Calculated properties

* Ru(CO)(ads) on O-precovered Ru(0001) with an O areal density of 9.8 × 10^14 cm⁻², surface cell area 1.02 nm²: rev-vdW-DF2 shortest bond from adsorbate Ru to surface Ru 2.39 angstrom, Ru–C bond distance in the adsorbate 1.92 angstrom, C–O bond distance in the adsorbate 1.16 angstrom